Calculated properties

Compound, Symmetry, Case, Method, Calculated band gap [eV]
monoclinic BaMg2AsBi, "Cm, No. 8", -, hybrid DFT (HSE06), 1.1
monoclinic HBiSe2O6, "Cc, No. 9", "sheet, 1 layer", HSEsol+SOC, 4.3
hexagonal Zr3Co2PtAl3, "P-62m, No. 189", -, hybrid DFT (HSE06), 0.0
Sc2Ni6Si, P-3m1, "(0001) surface, 5.3 Å film", hybrid DFT (HSE06), 0.0
(010)-oriented monoclinic NbWPd2Si2 surface, "P21/m, No. 11", 5.5 Å film, TM, 0.0
(101)-oriented tetragonal MgZrN2 surface, "I41/amd, No. 141", 8.0 Å film, HISS, 3.2
(110)-oriented cubic RuPdGa2 surface, "Fm-3m, No. 225", 6.4 Å film, hybrid DFT (HSE06), 0.0
Be3ZnTe2S2, Cmm2, -, B1WC, 2.2
(010)-oriented monoclinic Ti3C2O surface, "C2/m, No. 12", 13.6 Å film, HISS, 0.0
tetragonal TiNb4C4, "I4/m, No. 87", -, HISS+SOC, 0.0
orthorhombic WSi2C3, "Imm2, No. 44", -, r2SCAN+SOC, 0.0
orthorhombic CdHg2SeTe2, "Imm2, No. 44", -, HISS+SOC, 0.3
hexagonal Ti2Si, "P-62m, No. 189", -, DFT (LDA), 0.0
orthorhombic La2CoIr5Rh4, "Immm, No. 71", -, DFT-PBEsol, 0.0
(110)-oriented cubic ScRuNiZn surface, "F-43m, No. 216", 6.4 Å film, HISS, 0.0
hexagonal disodium peroxide, "P63/mmc, No. 194", -, HISS, 5.0
rhombohedral Y4RuCu2Zn, "R-3m, No. 166", -, hybrid DFT (HSE06), 0.0
(010)-oriented monoclinic MnTiVS4 surface, "Cm, No. 8", 4.9 Å film, DFT (r2SCAN), 0.5
Y2PtGa2, -, "(010) film, about 8 Å thick (on the ordered crystal's own axes), with Pb for the outermost Ga", hybrid DFT (HSE06), 0.0
ScAuAg, P4/mmm, "(110) surface, 7.4 Å film", hybrid DFT (HSE06), 0.0
V2CAs2, R-3m, "sheet, 2 layers", HSE12s, 0.0
LaCrS3, Pnma, "(010) surface, 5.7 Å film", HSEsol, 1.3
(100)-oriented orthorhombic HgZn2S2Te surface, "Imm2, No. 44", 4.0 Å film, hybrid DFT (HSE06), 3.0
cubic Mg4Se3O, "Pm-3m, No. 221", -, hybrid DFT (HSE06), 2.5